rev-vdW-DF2 run on α-cristobalite SiO2(101) with 4.9 single silanols per nm², band of the C-C stretch of CH bonded to two C and Ru (mixed with the bend of CH bonded to two C and Ru; the higher in wavenumber of 2 such; 2 modes per cell) at the reacting site before the step O-Ru(C5H5)(CO)2* + H2O → O-Ru(OH)(CO)2* + CpH (earlier: RuCpEt(CO)2 binds at O-H and loses Et as C2H6), 1.6 nm² cell finished: ⟨d⟩ of the stretching bonds = 1.433 angstrom